DFT results

PBEsol predicts that an atomically thin sheet of BiSb₅Se₉ has a hole mass (harmonic mean over directions) of 0.768 m_e.